Calculated properties

orthorhombic ordered K0.75Rb0.25F2 (Immm, #71) by DFT-PBEsol (remark: doubtful: the cell and its end members may not have kept one structure) → mixing enthalpy with respect to I4/mmm RbF2 and I4/mmm KF2 3.424 meV per atom